Calculated properties

Task: estimate the r2SCAN result for V_Se× (3-fold site) in a sheet of YHSe₂ (32-site supercell, all Δμ = 0 relative to the elemental phases).
Answer: formation energy 1.47 eV

Task: estimate the LDA result for V_Ge× in CsGeBrI₂ in P1 (30-site supercell, all Δμ = 0 relative to the elemental phases) (remark: doubtful: it includes the strain energy of another functional's geometry).
Answer: formation energy 1.17 eV

Task: estimate the r2SCAN result for Zr_Lu× (site 1 of 2) in Zr₃Lu₄O₁₂ in P1̄ (38-site supercell, all Δμ = 0 relative to the elemental phases).
Answer: formation energy 2.07 eV

Task: estimate the PBEsol result for Se_S× (site 3 of 4) in MoW₃S₄Se₂Te₂ in P3m1 (48-site supercell, all Δμ = 0 relative to the elemental phases) (remark: doubtful: it includes the strain energy of another functional's geometry).
Answer: formation energy 0.48 eV

Q: What does PBEsol give for V_Ba× in Pt₃SrBa₃ in R3̄ (28-site supercell, all Δμ = 0 relative to the elemental phases)?
A: The formation energy is 2.46 eV.

Task: estimate the HSE06 result for Hfᵢ× in HfPbTl₂Se₄ in C2/c (32-site supercell, all Δμ = 0 relative to the elemental phases) (remark: doubtful: it includes the strain energy of another functional's geometry).
Answer: formation energy 2.42 eV

Task: estimate the MS-B86bl result for a neutral Nb-on-Rh antisite in Nb2Mn3Rh in P63/mmc (36-atom cell, from the pure elements) (remark: doubtful: it includes the strain energy of another functional's geometry).
Answer: formation energy 1.75 eV

Task: estimate the HSE06 result for a neutral Hg vacancy (site 2 of 3) in BeHg3S4 in Cm (32-atom cell, from the pure elements) (remark: doubtful: it includes the strain energy of another functional's geometry).
Answer: formation energy 3.21 eV